binary-encounter-Bethe (BEB) theory on G0W0 levels//ωB97X-D3(BJ) run on gaseous ZnEt(NHMe), name: ethyl(methylamido)zinc (remark: this method missed its lab check) finished: total electron ionization (EI) cross-section maximum = 14.9 Å²
binary-encounter-Bethe (BEB) theory on G0W0 levels//ωB97X-D3(BJ) run on gaseous RuH2(PF3)4, name: dihydridotetrakis(trifluorophosphine)ruthenium (remark: not checked against measurements) finished: total electron ionization (EI) cross-section maximum = 29.3 Å², position of the maximum in the electron ionisation cross-section = 104 eV
binary-encounter-Bethe (BEB) theory on G0W0 levels//ωB97X-D3(BJ) run on gaseous LaCl3(thf), name: trichloro(tetrahydrofuran)lanthanum (remark: not checked against measurements) finished: total electron ionization (EI) cross-section maximum = 27.9 Å², position of the maximum in the electron ionisation cross-section = 71 eV
binary-encounter-Bethe (BEB) theory on G0W0 levels//ωB97X-D3(BJ) run on gaseous Ta(NtBu)Br3, name: tribromo(tert-butylimido)tantalum (remark: not checked against measurements) finished: total electron ionization (EI) cross-section maximum = 30.8 Å², position of the maximum in the electron ionisation cross-section = 67 eV
binary-encounter-Bethe (BEB) theory on Hartree-Fock orbitals with an ωB97M-V threshold run on gaseous ScI2, name: scandium diiodide (remark: not checked against measurements; its ionization threshold is unsure) finished: total electron ionization (EI) cross-section maximum = 14.8 Å², position of the maximum in the electron ionisation cross-section = 53 eV
binary-encounter-Bethe (BEB) theory on G0W0 levels//ωB97X-D3(BJ) run on gaseous TiH2, name: titanium dihydride (remark: not checked against measurements) finished: total electron ionization (EI) cross-section maximum = 5.83 Å², position of the maximum in the electron ionisation cross-section = 62 eV
binary-encounter-Bethe (BEB) theory on G0W0 levels//ωB97X-D3(BJ) run on gaseous Si(CH2Ph)F3, name: (benzyl)trifluorosilane (remark: this method missed its lab check) finished: total electron ionization (EI) cross-section maximum = 21.5 Å²
binary-encounter-Bethe (BEB) theory on G0W0 levels//ωB97X-D3(BJ) run on gaseous AlCl(OiPr), name: chloro(isopropoxo)aluminium (remark: this method missed its lab check) finished: total electron ionization (EI) cross-section maximum = 16.8 Å²
binary-encounter-Bethe (BEB) theory on Hartree-Fock orbitals with an ωB97M-V threshold run on gaseous GeCl3(OPh), name: trichloro(phenoxy)germane (remark: this method missed its lab check) finished: total electron ionization (EI) cross-section maximum = 24.2 Å²
binary-encounter-Bethe (BEB) theory on G0W0 levels//ωB97X-D3(BJ) run on gaseous S(O)H2, name: dihydridooxosulfur (remark: this method missed its lab check) finished: total electron ionization (EI) cross-section maximum = 5.83 Å²
binary-encounter-Bethe (BEB) theory on G0W0 levels//ωB97X-D3(BJ) run on gaseous P(SiH3)3, name: tris(silyl)phosphine (remark: this method missed its lab check) finished: total electron ionization (EI) cross-section maximum = 18.1 Å²
binary-encounter-Bethe (BEB) theory on G0W0 levels//ωB97X-D3(BJ) run on gaseous RuBr(CO)2, name: bromodicarbonylruthenium (remark: not checked against measurements) finished: total electron ionization (EI) cross-section maximum = 15.8 Å², position of the maximum in the electron ionisation cross-section = 78 eV
binary-encounter-Bethe (BEB) theory on G0W0 levels//ωB97X-D3(BJ) run on gaseous Ni(CO)2(CNMe), name: dicarbonyl(methyl isocyanide)nickel (remark: not checked against measurements) finished: total electron ionization (EI) cross-section maximum = 17.5 Å², position of the maximum in the electron ionisation cross-section = 94 eV
binary-encounter-Bethe (BEB) theory on G0W0 levels//ωB97X-D3(BJ) run on gaseous RhCp(chd), name: (1,3-cyclohexadiene)(cyclopentadienyl)rhodium (remark: not checked against measurements) finished: total electron ionization (EI) cross-section maximum = 36.0 Å², position of the maximum in the electron ionisation cross-section = 71 eV
binary-encounter-Bethe (BEB) theory on Hartree-Fock orbitals with an ωB97M-V threshold run on gaseous BEt2Cl, name: chlorodiethylborane (remark: this method missed its lab check) finished: total electron ionization (EI) cross-section maximum = 15.8 Å²
binary-encounter-Bethe (BEB) theory on G0W0 levels//ωB97X-D3(BJ) run on gaseous IrF, name: iridium monofluoride (remark: not checked against measurements) finished: total electron ionization (EI) cross-section maximum = 8.32 Å², position of the maximum in the electron ionisation cross-section = 78 eV